First-principles data

cubic CrCu₆O₈ (Pm3̄) was studied in r2SCAN+U, where its copper 3d occupation number per atom equals 9.2, its DOS-weighted average of E − E_VBM over occupied Cu 3d states equals -4.10 eV, its chromium 3d occupation number per atom equals 4.0, its DOS-weighted average of E − E_VBM over occupied Cr 3d states equals -3.32 eV, its oxygen 2p occupation number per atom equals 5.0 and its DOS-weighted average of E − E_VBM over occupied O 2p states equals -3.86 eV. Within r2SCAN, monoclinic NpLaNa₂O₆ (P2₁/c) is found to have a neptunium 5f occupation number per atom of 3.5, a DOS-weighted average of E − E_VBM over occupied Np 5f states of -1.87 eV, an oxygen 2p occupation number per atom of 4.6 and a DOS-weighted average of E − E_VBM over occupied O 2p states of -1.75 eV. triclinic C₃₂H₂₂CuN₈O₄S₄ (P1) was studied in r2SCAN+rVV10, where its nitrogen 2p occupation number per atom equals 2.8, its DOS-weighted average of E − E_VBM over occupied N 2p states equals -5.90 eV, its hydrogen 1s occupation number per atom equals 0.6, its DOS-weighted average of E − E_VBM over occupied H 1s states equals -7.19 eV, its sulfur 3p occupation number per atom equals 4.3 and its DOS-weighted average of E − E_VBM over occupied S 3p states equals -3.13 eV. Within r2SCAN, orthorhombic PdTmAs (Pnma) is found to have a thulium 5d occupation number per atom of 2.1, a palladium 4d occupation number per atom of 9.2, a Pd 4d-band center vs. EF (occupied states) of -3.65 eV, an arsenic 4s occupation number per atom of 1.5, an As 4s-band center vs. EF (occupied states) of -12.16 eV and an arsenic 4p occupation number per atom of 3.8.